Relaxed structures from a DFT study of the reaction Si-O + HBr → Si-Br + H-O of one molecule with one Si-O bond in amorphous MgSiO3

They can include metastable forms, forms that only their symmetry keeps from distorting, and reference structures, such as a clean host or a free molecule. Many lattices were held, and may come from another functional. Learned potentials proposed many of the starting structures, and made any amorphous part.

A cell of the film after the reaction (1 Br, 1 H, 22 Mg, 66 O and 22 Si atoms), relaxed in r2SCAN+rVV10:
112
Lattice="10.9945 -0.0301 -0.0708 -0.03 10.5955 -0.1813 -0.0711 -0.1812 11.2351" pbc="T T T"
Br 5.57 6.311 -0.129
O 2.71 8.262 0.121
Mg 2.622 1.587 0.209
O 4.042 3.315 0.299
Si 0.961 4.569 0.304
O 4.015 0.062 0.481
Mg 6.658 1.361 0.537
Si 9.196 3.537 0.671
O 8.139 7.818 1.038
O 10.621 4.162 1.137
O 7.879 4.398 1.112
Si 7.732 6.301 1.076
Si 3.402 9.367 1.088
O 8.977 2.026 1.306
O 10.314 9.71 1.257
O 1.931 5.343 1.359
O 6.825 10.444 1.559
Si 4.426 3.186 1.871
O 4.702 8.66 1.903
O 5.862 2.378 2.074
Mg 8.524 9.292 2.11
O 2.385 9.957 2.213
O 3.085 2.332 2.32
Mg 4.98 6.477 2.509
O 4.724 4.569 2.579
O 7.093 6.062 2.616
Si 5.869 9.652 2.557
Mg 0.552 10.322 2.732
Si 9.446 1.773 2.918
Mg 6.732 4.098 2.926
Si 1.739 5.974 2.865
O 0.498 7.051 2.864
O 0.056 1.673 3.036
Mg 3.421 0.699 3.368
O 3.062 6.822 3.365
O 8.762 0.419 3.496
O 6.856 8.875 3.535
Mg 1.505 2.859 3.561
O 8.7 3.063 3.607
O 5.194 0.14 3.779
Mg 6.822 1.406 3.849
O 9.135 7.97 3.841
O 1.474 4.749 3.87
Si 10.696 7.647 4.077
Mg 7.213 7.122 4.376
O 0.338 9.239 4.416
O 5.314 6.595 4.471
O 2.315 1.486 4.711
O 6.241 3.127 4.682
Si 3.832 7.033 4.906
Mg 8.328 9.617 4.968
Mg 9.159 3.948 5.28
O 10.915 6.635 5.327
O 3.869 8.553 5.417
Mg 5.408 9.874 5.537
O 7.243 0.59 5.713
O 0.08 3.492 5.842
Mg 1.228 5.2 5.816
O 8.075 5.784 5.997
O 3.036 6.087 5.957
O 7.008 8.501 6.035
Si 0.099 9.81 6.035
O 10.749 0.798 6.051
Si 3.062 1.654 6.12
O 3.884 3.099 6.097
Si 5.51 3.258 6.09
O 9.705 9.045 6.338
O 4.004 0.456 6.499
O 8.656 2.776 6.713
O 5.614 4.783 6.668
Mg 9.625 7.116 6.74
Si 0.256 2.202 6.824
O 1.338 9.496 6.91
Si 7.585 1.589 6.961
Mg 3.207 9.346 7.135
O 1.881 1.986 7.197
O 6.13 2.295 7.241
Si 6.975 5.521 7.213
Mg 3.72 5.103 7.48
Si 6.575 8.403 7.591
O 5.297 9.343 7.825
O 1.725 4.728 7.911
O 6.276 6.83 7.861
O 10.377 5.809 8.003
O 8.137 0.768 8.238
O 10.84 2.493 8.296
Mg 9.423 3.901 8.355
O 7.659 4.693 8.381
O 7.844 8.768 8.584
Si 0.837 5.782 8.792
Mg 2.203 3.006 8.892
O 1.839 7.055 8.907
O 4.052 4.009 9.032
O 2.93 9.382 9.121
Si 7.939 10.264 9.243
Mg 4.622 10.341 9.532
O 3.686 1.573 9.617
Si 1.955 8.373 9.868
Mg 10.581 1.729 10.047
Si 4.602 2.877 10.031
Mg 7.249 4.259 10.187
O 0.376 8.699 10.19
O 9.401 -0.15 10.259
O 6.637 -0.036 10.251
O 6.165 2.668 10.332
O 9.131 3.118 10.298
O 0.5 5.368 10.326
H 8.735 6.596 10.395
O 1.382 3.032 10.783
O 8.488 5.758 10.816
Si 10.669 9.854 10.981
O 0.724 0.555 11.175

A cell of the film with the gas or its products, at a minimum along the reaction's path (1 Br, 1 H, 22 Mg, 66 O and 22 Si atoms), relaxed in r2SCAN+rVV10:
112
Lattice="10.9693 -0.3859 0.3161 -0.3975 10.651 0.1756 0.3223 0.1796 11.1944" pbc="T T T"
Mg 7.678 1.524 0.285
O 1.83 9.985 0.39
Mg 0.739 8.432 0.556
O 9.344 5.886 0.727
Mg 5.067 6.834 0.68
O 1.059 1.87 0.877
O 1.355 6.619 0.876
O 9.387 0.811 1.079
O 3.931 8.456 1.075
O 8.081 3.599 1.251
Mg 4.463 2.039 1.437
Si 1.668 3.397 1.356
O 6.986 8.623 1.538
O 6.356 1.562 1.699
Mg 1.652 0.198 1.968
O 10.344 8.887 1.96
O 3.097 3.382 2.112
Mg 10.518 5.307 2.324
Mg 8.628 9.764 2.279
O 3.467 0.654 2.414
O 0.587 4.041 2.38
O 4.731 6.468 2.652
Si 7.781 3.8 2.886
Mg 3.102 7.833 2.871
O 1.435 8.97 2.961
O 6.321 4.469 3.065
Si -0.132 8.639 3.12
Si 6.754 1.077 3.171
Mg 6.087 8.64 3.261
O 0.373 1.239 3.514
O 8.897 4.712 3.536
O 7.155 10.349 3.491
O 10.347 6.754 3.585
Si 4.127 0.057 3.745
O 7.75 2.335 3.696
Mg 3.34 4.692 3.714
Si 5.752 5.853 3.779
O 4.29 9.189 3.792
O 5.4 1.071 4.054
Mg 0.75 3.07 4.089
O 2.354 6.364 4.091
O 6.888 6.967 4.092
O 9.777 9.188 4.301
Mg 8.724 6.441 4.628
Si 10.572 -0.074 4.88
O 3.02 0.168 4.919
O 2.517 3.386 4.909
O 4.877 5.346 5.034
Mg 8.477 2.094 5.537
Si 1.682 6.763 5.491
O 0.747 8.028 5.471
O 9.203 0.335 5.634
O 10.185 3.026 5.604
O 0.713 5.438 6.038
O 0.199 10.57 5.961
Si 2.128 0.234 6.234
O 8.768 7.661 6.323
O 4.68 2.535 6.37
Si 3.1 2.991 6.372
Br 4.937 9.86 6.515
Si 10.317 4.221 6.636
O 8.963 5.16 6.616
O 2.173 1.725 6.838
O 2.704 6.823 6.805
O 7.268 2.163 6.988
Mg 4.551 5.6 6.986
Mg 8.419 9.463 6.963
Mg 0.157 8.765 7.125
O 3.058 4.225 7.399
H 5.28 0.112 7.472
Si 5.852 2.763 7.48
Si 8.894 6.579 7.512
O 1.91 9.771 7.593
Mg 1.629 5.352 7.872
O 5.752 4.249 8.112
O 5.131 7.233 8.13
Mg 3.378 8.27 8.051
O 10.567 3.662 8.171
O 10.306 6.691 8.281
O 7.019 9.361 8.279
O 9.8 9.562 8.393
O 7.645 6.752 8.521
Mg 7.428 0.714 8.739
O 5.605 1.584 8.687
Si 6.471 7.893 8.742
O 3.05 1.618 9.423
O 8.552 2.152 9.528
Si 9.705 3.249 9.515
O 1.596 6.265 9.534
Mg 1.868 10.525 9.525
O 3.531 9.261 9.701
O 0.374 8.774 9.889
Si 10.127 9.443 9.947
O 0.28 0.583 9.995
Si 4.515 1.736 9.957
O 9.061 4.673 9.982
Mg 5.452 4.759 10.05
Mg 10.673 6.461 10.183
O 6.344 8.113 10.388
O 7.468 0.037 10.586
O 10.806 2.788 10.612
O 5 3.031 10.799
O 4.052 6.037 10.756
O 8.892 8.854 10.773
Si 2.438 5.929 10.898
O 4.877 0.544 11.049
O 2.083 4.363 11.163
Si 7.344 9.178 11.177
Si 3.703 9.736 11.245
O 6.883 5.596 11.263
Si 11.017 1.4 11.427
Si 8.413 5.143 11.445

A cell of the film after the reaction (1 Br, 1 H, 22 Mg, 66 O and 22 Si atoms), relaxed in r2SCAN+rVV10:
112
Lattice="10.9693 -0.3859 0.3161 -0.3975 10.651 0.1756 0.3223 0.1796 11.1944" pbc="T T T"
Mg 7.626 1.653 0.305
O 1.785 10.127 0.46
Mg 0.753 8.53 0.638
Mg 5.107 6.962 0.745
O 9.217 6.002 0.829
O 1.101 6.632 0.805
O 1.046 1.911 0.866
O 9.378 0.872 0.981
O 3.814 8.501 1.103
O 7.992 3.649 1.196
O 6.601 8.487 1.201
Si 1.628 3.434 1.333
Mg 4.46 2.043 1.477
O 6.329 1.538 1.764
Mg 8.579 9.672 1.819
O 10.205 8.706 1.978
Mg 1.794 0.297 2.105
O 3.047 3.365 2.102
Mg 10.461 5.351 2.329
O 0.555 4.082 2.362
O 3.603 0.696 2.708
O 4.771 6.493 2.669
Si 7.76 3.753 2.861
Mg 3.118 7.832 2.923
O 1.405 8.954 2.88
Si 6.89 0.948 3.143
O 6.283 4.378 3.082
Mg 6.137 8.522 3.132
Si -0.16 8.598 3.128
O 7.281 10.203 3.2
O 0.546 1.24 3.494
O 8.867 4.678 3.509
O 7.855 2.255 3.624
Mg 3.319 4.634 3.74
O 10.396 6.699 3.707
Si 5.753 5.797 3.775
O 4.397 9.086 3.789
Si 4.341 -0.051 3.933
O 6.942 6.876 4.027
Mg 0.704 3.105 4.065
O 2.374 6.337 4.107
O 5.725 0.798 4.263
O 9.897 9.178 4.377
Mg 8.734 6.389 4.652
Si 10.711 -0.061 4.846
O 2.453 3.323 4.925
O 4.854 5.29 5.014
O 3.015 10.551 5.436
O 9.344 0.424 5.537
Mg 8.461 2.107 5.531
Si 1.706 6.739 5.512
O 0.856 8.055 5.507
O 10.16 3.059 5.604
O 0.332 10.566 5.938
O 0.687 5.458 6.027
Si 2.248 0.082 6.331
O 4.665 2.567 6.286
Si 3.062 2.909 6.372
O 8.858 7.743 6.351
Br 5.435 8.332 6.495
Si 10.29 4.263 6.615
O 8.959 5.229 6.571
O 2.685 6.708 6.848
O 2.268 1.589 6.893
Mg 8.481 9.592 6.872
O 7.265 2.371 6.971
Mg 4.401 5.48 6.962
Mg 0.062 8.761 7.076
H 6.202 10.31 7.342
Si 5.793 2.829 7.433
O 2.953 4.113 7.422
Si 8.87 6.624 7.503
O 1.833 9.649 7.723
Mg 1.565 5.274 7.904
O 7.015 10.207 7.855
O 5.66 4.294 8.07
O 10.549 3.759 8.175
O 7.48 6.707 8.326
O 10.223 6.726 8.37
Mg 3.006 7.929 8.445
O 9.736 9.538 8.412
Si 6.099 7.529 8.538
Mg 7.426 1.114 8.73
O 5.543 1.711 8.674
O 4.781 6.637 8.675
O 3.018 1.729 9.503
O 1.749 6.409 9.483
Mg 1.864 10.634 9.537
O 8.504 2.401 9.62
Si 9.72 3.404 9.557
O 3.437 9.282 9.777
O 0.296 0.65 9.932
O 6.302 8.38 9.904
Si 4.507 1.843 9.973
Mg 5.28 4.911 10.002
O 9.155 4.851 10.038
O 0.289 8.81 9.998
Si 10.103 9.503 9.958
Mg 10.683 6.512 10.303
O 7.38 0.211 10.51
O 10.85 2.86 10.573
O 5.012 3.122 10.836
O 8.821 9.129 10.877
Si 7.171 9.309 10.933
Si 2.393 5.992 10.965
O 4.825 0.625 11.087
O 2.017 4.42 11.139
O 3.983 6.093 11.084
O 6.842 5.742 11.169
Si 3.639 9.818 11.294
Si 11.035 1.461 11.378
Si 8.344 5.254 11.456

A cell of the film with the gas or its products, at a minimum along the reaction's path (1 Br, 1 H, 22 Mg, 66 O and 22 Si atoms), relaxed in r2SCAN+rVV10:
112
Lattice="11.1061 0.2487 0.2754 0.2443 10.8023 -0.1162 0.2695 -0.1148 10.902" pbc="T T T"
O 7.852 10.321 0.171
Si 5.024 7.41 0.324
O 10.323 9.676 0.269
O 4.782 3.079 0.409
O 5.759 8.82 0.467
O 10.06 6.713 0.629
Si 3.79 1.795 0.667
O 5.874 6.127 0.713
Mg 8.729 8.406 0.683
O 4.608 0.449 0.769
O 1.441 6.656 0.848
O 9.371 1.436 0.959
O 9.34 4.081 1.208
Mg 3.796 9.665 1.205
O 3.743 7.6 1.331
Mg 7.772 2.75 1.401
Mg 6.481 10.505 1.584
O 3.38 5.017 1.718
Si 9.491 5.587 1.702
Si 2.694 6.405 1.861
O 8.095 6.394 1.891
O 3.132 2.237 2.113
Si 6.592 5.83 2.138
Mg 10.312 2.538 2.202
O 6.524 4.265 2.386
O 2.571 10.558 2.373
O 6.771 1.407 2.492
Mg 4.55 3.767 2.475
O 7.705 9.059 2.601
Si 2.162 1.245 3.084
O 10.278 5.585 3.106
O 5.162 9.507 3.062
O 0.639 1.827 3.166
O 6.043 6.882 3.298
O 2.314 6.74 3.387
Si 6.406 8.543 3.458
O 8.9 2.366 3.688
Si 7.423 1.728 3.909
O 10.084 7.979 4.218
Mg 3.521 9.996 4.23
O 4.442 4.316 4.391
Mg 1 7.743 4.362
Mg 8.847 9.475 4.449
O 2.919 1.188 4.523
Si 9.821 6.406 4.469
O 6.411 2.637 4.778
O 1.644 9.54 4.798
O 7.539 0.412 4.905
Mg 2.994 5.535 4.896
Mg 10.368 1.904 5.029
O 6.944 8.529 4.994
O 8.456 5.835 5.071
O 10.269 10.703 5.229
O 11.129 6.111 5.441
Si 5.406 3.665 5.483
O 1.842 3.968 5.525
Mg 6.63 6.555 5.484
O 4.266 9.037 5.775
Si 0.566 10.223 5.771
Si 0.367 4.457 5.914
O 10.287 3.664 5.966
O 2.098 7.104 5.985
Mg 2.313 2.123 6.076
O 0.596 1.01 6.346
O 6.376 4.655 6.32
O 4.572 6.521 6.286
Mg 8.386 4.188 6.407
Si 3.524 7.77 6.438
Si 7.453 0.716 6.564
O 4.424 2.846 6.573
O 5.771 0.635 6.733
Mg 6.141 9.19 6.72
O 8.201 2.075 6.948
O 7.99 10.094 7.151
Mg 0.579 7.223 7.376
O 6.965 7.228 7.413
O 9.699 7.619 7.436
O 11.456 9.557 7.377
O 0.451 4.952 7.507
Si 4.781 1.583 7.565
O 3.27 0.99 7.82
Mg 5.695 5.744 7.949
O 3.149 8.213 7.965
Mg 9.601 9.468 8.024
O 8.632 5.351 8.169
Si 8.418 6.966 8.172
Mg 10.583 1.407 8.379
O 1.615 2.769 8.387
H 2.866 3.89 8.43
O 5.407 9.521 8.583
Si 0.403 3.876 8.742
O 5.392 1.986 8.97
Br 3.426 5.085 9.015
Si 2.209 1.341 9.054
O 10.216 3.208 9.08
Si 4.137 8.694 9.14
O 1.004 0.344 9.2
O 9.417 0.227 9.313
O 6.366 4.442 9.266
O 0.83 7.345 9.349
Mg 8.442 3.94 9.447
O 8.298 7.853 9.582
O 4.832 7.234 9.66
Mg 6.981 9.371 9.731
Mg 1.202 9.292 9.852
Si 6.052 3.068 10.004
O 0.726 4.71 10.073
O 3.195 9.321 10.28
O 2.904 1.709 10.44
O 7.504 2.583 10.479
Si 0.71 6.287 10.534
Si 9.618 10.841 10.818

A cell of the film with the gas or its products, at a minimum along the reaction's path (1 Br, 1 H, 22 Mg, 66 O and 22 Si atoms), relaxed in r2SCAN+rVV10:
112
Lattice="11.1061 0.2487 0.2754 0.2443 10.8023 -0.1162 0.2695 -0.1148 10.902" pbc="T T T"
O 7.851 10.272 0.112
O 10.307 9.628 0.266
O 4.785 3.104 0.414
O 5.695 8.834 0.439
Si 4.981 7.419 0.462
O 10.079 6.671 0.609
Mg 8.742 8.325 0.633
Si 3.79 1.823 0.682
O 4.613 0.48 0.793
O 5.867 6.147 0.752
O 1.455 6.724 0.81
O 9.369 1.396 0.945
Mg 3.789 9.715 1.231
Mg 7.803 2.765 1.308
O 9.396 4.039 1.341
O 3.722 7.652 1.465
Mg 6.505 10.518 1.546
O 3.378 5.068 1.619
Si 9.533 5.571 1.718
Si 2.648 6.416 1.874
O 8.127 6.384 1.884
O 3.14 2.28 2.129
Mg 10.306 2.483 2.22
Si 6.63 5.837 2.158
Mg 4.529 3.829 2.422
O 6.524 4.275 2.398
O 2.59 10.606 2.403
O 6.875 1.382 2.456
O 7.712 9.083 2.594
Si 2.18 1.292 3.113
O 10.343 5.687 3.108
O 5.172 9.542 3.068
O 0.648 1.844 3.182
O 6.072 6.915 3.297
O 2.231 6.663 3.401
Si 6.418 8.584 3.461
O 8.927 2.371 3.754
Si 7.447 1.73 3.899
O 4.354 4.291 4.337
O 10.101 8.049 4.256
Mg 3.535 10.051 4.254
Mg 1.006 7.773 4.373
Mg 8.846 9.529 4.45
Si 9.827 6.473 4.457
O 2.918 1.238 4.56
O 6.356 2.611 4.695
O 1.65 9.569 4.776
Mg 2.95 5.522 4.939
O 7.558 0.471 4.976
Mg 10.422 1.91 5.033
O 8.422 5.908 4.966
O 6.942 8.585 5.001
O 10.264 10.726 5.268
Si 5.356 3.643 5.392
Mg 6.593 6.603 5.431
O 1.771 3.976 5.533
O 11.058 6.139 5.512
O 4.238 9.073 5.808
Si 0.58 10.226 5.774
Si 0.301 4.459 5.942
O 10.231 3.66 5.951
O 2.069 7.127 5.989
Mg 2.301 2.167 6.135
Mg 8.345 4.272 6.189
O 6.35 4.669 6.154
O 4.545 6.539 6.172
O 0.609 1.003 6.365
Si 3.505 7.776 6.426
O 4.43 2.848 6.536
Si 7.385 0.773 6.627
O 5.71 0.621 6.735
Mg 6.111 9.206 6.729
O 7.998 2.189 7.098
O 7.941 10.153 7.223
O 11.47 9.518 7.349
Mg 0.513 7.17 7.361
O 6.888 7.205 7.404
O 0.374 4.933 7.535
O 9.622 7.625 7.497
Si 4.75 1.609 7.562
O 3.256 0.997 7.821
Mg 5.655 5.609 7.781
Mg 9.609 9.506 7.938
O 8.545 5.28 7.993
O 3.164 8.167 7.983
Si 8.341 6.891 8.172
O 1.542 2.7 8.386
Mg 10.724 1.397 8.457
O 5.398 9.448 8.621
Br 3.363 4.929 8.69
Si 0.401 3.849 8.768
Mg 8.314 3.578 8.921
O 5.355 1.953 8.985
Si 2.22 1.352 9.076
O 10.202 3.184 9.097
O 1.072 0.285 9.237
O 6.309 4.399 9.156
Si 4.08 8.727 9.165
O 9.479 0.212 9.297
O 0.826 7.317 9.322
H 4.037 6.311 9.509
O 8.189 7.68 9.635
Mg 6.995 9.285 9.706
O 4.656 7.192 9.803
Mg 1.175 9.251 9.863
Si 6.015 3.077 9.982
O 0.762 4.677 10.096
O 3.163 9.335 10.316
O 7.481 2.58 10.405
O 2.899 1.722 10.467
Si 0.726 6.259 10.51
Si 9.621 10.802 10.799

A cell of the film after the reaction (1 Br, 1 H, 22 Mg, 66 O and 22 Si atoms), relaxed in r2SCAN+rVV10:
112
Lattice="11.1061 0.2487 0.2754 0.2443 10.8023 -0.1162 0.2695 -0.1148 10.902" pbc="T T T"
O 7.79 10.426 0.148
Si 4.943 7.318 0.256
O 4.907 2.974 0.398
O 5.702 8.717 0.449
O 10.288 9.903 0.405
Si 3.855 1.741 0.592
O 4.629 0.372 0.736
O 5.809 6.051 0.676
O 9.219 1.662 0.834
Mg 8.666 8.591 0.793
O 1.341 6.481 0.869
O 9.988 7.061 0.968
O 9.318 4.275 1.13
O 3.646 7.529 1.242
Mg 3.811 9.606 1.185
Mg 7.593 2.88 1.339
Mg 6.449 10.538 1.625
O 3.377 4.976 1.842
Si 9.413 5.735 1.806
Si 2.634 6.348 1.857
O 3.128 2.19 2.005
O 7.966 6.399 1.997
Si 6.468 5.814 2.141
Mg 10.233 2.626 2.172
O 2.502 10.528 2.246
O 6.447 4.255 2.429
O 6.726 1.477 2.469
Mg 4.517 3.664 2.54
O 7.636 9.067 2.578
Si 2.116 1.217 2.959
O 5.118 9.504 3.027
O 0.614 1.851 3.058
O 10.167 5.524 3.202
O 5.891 6.882 3.265
O 2.258 6.753 3.361
Si 6.34 8.511 3.436
O 8.889 2.435 3.65
Si 7.428 1.772 3.875
Mg 3.486 9.978 4.178
O 10.019 7.944 4.262
O 2.905 1.161 4.387
Mg 0.957 7.707 4.388
O 4.449 4.258 4.478
Mg 8.827 9.456 4.459
Si 9.785 6.378 4.568
O 1.64 9.509 4.716
O 7.566 0.405 4.79
O 6.455 2.63 4.83
Mg 2.98 5.516 4.805
Mg 10.315 1.963 5.036
O 6.915 8.463 4.957
O 10.288 10.736 5.05
O 8.463 5.8 5.241
O 1.843 3.955 5.404
O 11.15 6.12 5.446
Si 5.434 3.625 5.566
Mg 6.66 6.514 5.567
Si 0.54 10.225 5.642
O 4.277 9.045 5.729
Mg 2.317 2.113 5.921
Si 0.419 4.476 5.92
O 2.136 7.086 5.944
O 10.31 3.699 6.079
O 0.609 0.992 6.241
O 6.375 4.628 6.413
O 4.608 6.561 6.359
Si 3.532 7.792 6.404
Si 7.627 0.632 6.461
O 4.488 2.7 6.618
O 5.969 0.545 6.733
Mg 8.402 4.167 6.655
Mg 6.209 9.161 6.698
O 8.435 1.954 6.854
O 8.187 9.964 6.934
O 11.397 9.539 7.224
O 0.657 5.04 7.459
O 7.055 7.191 7.48
Mg 0.698 7.319 7.462
Si 4.974 1.456 7.598
O 9.796 7.491 7.644
O 3.59 0.641 7.894
O 3.083 8.238 7.919
O 2.06 2.558 7.966
Mg 5.591 5.888 7.979
H 2.807 3.2 8.069
Mg 9.645 9.406 8.072
Mg 10.65 1.447 8.299
Si 8.457 6.902 8.333
O 8.573 5.27 8.472
O 5.446 9.382 8.548
Si 0.716 4.185 8.847
Si 2.422 1.158 8.914
O 5.691 1.892 8.954
O 1.095 0.331 9.056
Si 4.104 8.659 9.096
O 10.785 3.204 9.171
O 5.578 4.504 9.19
O 9.452 0.267 9.284
O 0.782 7.624 9.503
Br 2.808 4.692 9.559
O 4.715 7.151 9.598
O 8.31 7.889 9.684
Mg 6.928 9.329 9.793
Si 6.044 3.21 9.906
Mg 9.197 4.132 9.974
Mg 1.207 9.488 10.046
O 11.074 5.415 10.2
O 3.221 9.349 10.246
O 3.001 1.64 10.325
O 7.575 3.145 10.369
Si 0.498 6.545 10.639
Si 9.309 0.176 10.908

A cell of the film after the reaction (1 Br, 1 H, 22 Mg, 66 O and 22 Si atoms), relaxed in r2SCAN+rVV10:
112
Lattice="11.1061 0.2487 0.2754 0.2443 10.8023 -0.1162 0.2695 -0.1148 10.902" pbc="T T T"
O 10.131 9.732 0.143
Si 5.111 7.28 0.255
O 7.697 10.63 0.268
O 4.905 2.882 0.443
Mg 8.266 8.45 0.444
O 6.029 8.594 0.403
O 10.289 6.452 0.525
Si 3.875 1.635 0.634
O 4.669 0.236 0.68
O 5.873 5.953 0.708
O 9.293 1.532 0.978
O 1.525 6.863 0.95
O 9.325 4.103 1.2
Mg 7.65 2.811 1.292
Mg 3.748 9.539 1.263
O 3.906 7.543 1.351
O 3.313 4.965 1.677
Si 9.592 5.602 1.697
Mg 6.478 10.516 1.782
Si 2.785 6.414 1.891
O 8.188 6.397 1.898
O 3.218 2.07 2.076
Si 6.675 5.791 2.113
Mg 10.302 2.571 2.204
Mg 4.56 3.731 2.359
O 6.595 4.242 2.442
O 2.572 10.463 2.428
O 6.672 1.533 2.477
O 7.678 9.037 2.617
Si 2.18 1.181 3.074
O 0.665 1.778 3.087
O 10.43 5.532 3.074
O 5.162 9.466 3.072
O 6.054 6.829 3.235
O 2.451 6.757 3.433
Si 6.394 8.461 3.461
O 8.911 2.447 3.749
Si 7.437 1.746 3.845
O 10.122 7.92 4.191
O 4.388 4.097 4.294
Mg 1.05 7.75 4.344
Mg 3.543 9.979 4.29
Si 9.889 6.345 4.398
Mg 8.877 9.402 4.447
O 2.907 1.166 4.529
O 7.505 0.337 4.674
O 6.648 2.719 4.887
Mg 3.106 5.515 4.921
O 8.487 5.736 4.871
O 1.727 9.496 4.926
Mg 10.465 1.778 5.028
O 6.905 8.405 5.002
O 10.393 10.614 5.031
Si 5.39 3.621 5.432
Mg 8.481 3.727 5.508
O 1.943 4.003 5.524
O 11.059 6.107 5.535
Mg 6.782 6.498 5.554
O 10.481 3.597 5.765
O 4.3 9.002 5.818
Si 0.55 10.174 5.785
Si 0.454 4.436 5.909
O 2.027 7.114 5.984
Mg 2.405 2.142 6.116
O 6.168 4.775 6.177
Si 7.645 0.54 6.343
O 0.594 0.949 6.379
O 4.398 6.48 6.364
Si 3.441 7.793 6.448
O 4.558 2.697 6.546
O 8.635 1.754 6.601
O 8.227 9.856 6.712
O 6.008 0.542 6.779
Mg 6.182 9.112 6.779
H 9.554 6.696 7.051
O 11.277 9.463 7.336
O 0.57 4.932 7.506
Mg 0.705 7.294 7.487
Si 4.968 1.493 7.591
O 6.895 7.164 7.57
O 3.457 0.877 7.831
Br 8.404 4.519 7.786
O 9.59 7.356 7.765
Mg 5.47 5.724 7.882
O 3.023 8.225 7.973
Mg 9.497 9.605 8.143
O 1.938 2.782 8.281
Mg 10.52 1.64 8.382
O 5.285 9.48 8.595
Si 8.123 7.241 8.674
Si 0.861 3.936 8.788
Si 2.329 1.306 8.978
O 5.697 1.809 8.994
O 1.048 0.386 9.118
O 5.259 4.38 9.16
Si 4.037 8.622 9.165
O 9.308 0.476 9.311
O 8.127 8.764 9.27
O 0.885 7.451 9.425
O 10.654 3.368 9.454
O 4.706 7.147 9.66
Si 5.948 3.201 9.916
Mg 1.132 9.395 9.931
Mg 6.596 9.962 9.93
O 1.446 4.888 9.951
O 8.309 6.371 10.005
Mg 9.011 4.402 10.111
O 3.147 9.264 10.342
O 3.01 1.578 10.402
O 7.471 3.243 10.412
Si 0.955 6.329 10.556
Si 9.251 0.161 10.92

A cell of the film after the gas was taken out (22 Mg, 66 O and 22 Si atoms), relaxed in r2SCAN+rVV10:
110
Lattice="11.1061 0.2487 0.2754 0.2443 10.8023 -0.1162 0.2695 -0.1148 10.902" pbc="T T T"
Si 5.001 7.349 0.249
O 7.795 10.49 0.232
O 10.29 9.819 0.262
O 5.773 8.738 0.438
O 4.873 2.973 0.483
O 10.125 6.738 0.525
O 5.866 6.062 0.622
Si 3.846 1.727 0.692
Mg 8.686 8.529 0.683
O 4.646 0.364 0.783
O 9.267 1.613 0.874
O 9.336 4.183 1.017
O 1.435 6.709 0.954
Mg 3.811 9.604 1.222
Mg 7.605 2.837 1.294
O 3.774 7.553 1.32
Si 9.501 5.667 1.599
Mg 6.478 10.546 1.698
O 3.366 4.977 1.751
O 8.099 6.467 1.761
Si 2.727 6.389 1.903
O 3.188 2.175 2.136
Si 6.609 5.857 2.052
Mg 10.295 2.59 2.168
O 6.576 4.304 2.373
O 2.59 10.51 2.396
O 6.736 1.521 2.526
Mg 4.585 3.747 2.477
O 7.72 9.078 2.594
O 10.237 5.558 3.023
Si 2.181 1.21 3.085
O 0.662 1.814 3.096
O 5.193 9.508 3.073
O 6.054 6.885 3.213
O 2.401 6.741 3.438
Si 6.428 8.517 3.444
O 8.985 2.395 3.688
Si 7.502 1.781 3.899
O 10.074 7.928 4.215
Mg 3.527 9.961 4.25
O 4.537 4.273 4.424
Si 9.835 6.347 4.428
Mg 1.016 7.7 4.379
O 2.911 1.156 4.54
Mg 8.871 9.442 4.523
O 7.562 0.418 4.823
O 6.688 2.788 4.889
Mg 3.059 5.499 4.931
O 1.674 9.487 4.865
Mg 10.476 1.88 5.003
O 8.491 5.732 5.043
O 6.972 8.46 4.977
O 10.331 10.695 5.155
O 11.167 6.051 5.349
O 1.886 3.928 5.472
Si 5.495 3.682 5.555
Mg 6.749 6.528 5.574
O 4.319 8.954 5.747
Si 0.571 10.206 5.787
Si 0.426 4.442 5.886
O 10.335 3.647 5.981
O 2.077 7.076 6.006
Mg 2.408 2.122 6.125
Mg 8.344 3.908 6.123
O 0.632 0.996 6.339
O 6.427 4.688 6.421
O 4.503 6.457 6.392
Si 3.499 7.756 6.448
Si 7.569 0.641 6.497
O 4.554 2.773 6.582
Mg 6.192 9.145 6.73
O 5.9 0.587 6.75
O 8.401 1.948 6.887
O 8.13 9.982 6.969
Mg 0.594 7.249 7.422
O 11.383 9.561 7.397
O 0.588 4.998 7.456
O 6.981 7.244 7.468
Si 4.908 1.53 7.608
O 9.712 7.491 7.554
O 3.395 0.928 7.836
O 3.097 8.294 7.935
Mg 5.595 5.84 8.009
Mg 9.56 9.407 8.155
Mg 10.557 1.47 8.315
O 1.944 2.868 8.333
Si 8.38 7.029 8.356
O 5.396 9.494 8.576
Si 0.748 3.939 8.699
O 8.404 5.508 8.833
Si 2.316 1.39 9.023
O 5.594 1.851 9.011
O 1.044 0.46 9.143
O 10.544 3.28 9.106
Si 4.1 8.695 9.127
O 5.27 4.434 9.187
O 9.359 0.319 9.291
O 0.921 7.46 9.388
O 4.715 7.184 9.61
O 8.324 8.206 9.553
Mg 1.203 9.422 9.845
Mg 6.876 9.572 9.827
Si 5.886 3.213 9.93
Mg 8.989 4.077 9.9
O 1.072 4.837 9.997
O 3.195 9.336 10.29
O 7.428 3.129 10.361
O 2.981 1.657 10.451
Si 0.832 6.364 10.538
Si 9.318 0.157 10.912
